Computed values

| Formula | Case | Functional | Remark | log10 of the uptake rate ratio of Cu(111) to Al₂O₃ at 250 °C |
|---|---|---|---|---|
| bare Cu(111) versus amorphous Al2O3 with 7.2 OH per nm² | initial uptake of (cyclopentadienyl)trimethoxohafnium with no inhibitor, precursor at 10 Pa | transition-state theory on optB88-vdW//r2SCAN+rVV10 (no better than guessing on published processes) | r2SCAN+rVV10 missed its lab check on sticking probabilities; first steps on ideal surfaces, not a film's selectivity; one patch of a glass that a learned potential made; the slab has a lower form; this approach missed its lab check on selectivity | -6.0 |